First-principles data

[r²SCAN on r²SCAN+rVV10 geometries] BPSG (Si₂₈B₆P₄O₇₅ model, Si:B:P = 14:3:2), reaction Si-O + HF → Si-F + H-O of one molecule with one Si-O bond, one scissile bond of 1.63 Å selected for a low-lying transition state, with 4 O around the target Si and 2 Si around the leaving O, whose other bond is at 126° to it (remark: not checked against measurements; the glass is a bond-switching model): energy of the unreacted molecule adjacent to the bond vs. the isolated molecule and guest-free glass = -0.16 eV